r2SCAN+rVV10 on r2SCAN geometries predicts that decohesion at a (111) layer of germanium atoms substituting for silicon in cobalt silicide CoSi2 [Fm-3m, cubic] (fluorite (C1) structure, 2.05 Ge atoms/nm², i.e. 1 per 4 primitive cells of the cleavage plane, no net charge in the cell, fracture between atomic planes separated by 1.53 Å, both surfaces terminated by Si) (remark: not checked against measurements) has a change in the rigid work of separation per Ge atom (from the pure crystal's) of -0.72 eV, a peak traction (in rigid separation, estimated at r2SCAN's peak opening) of 29.6 GPa and a relative change in the peak traction (from the pure crystal's, estimated at r2SCAN's peak opening) of -6.9 %.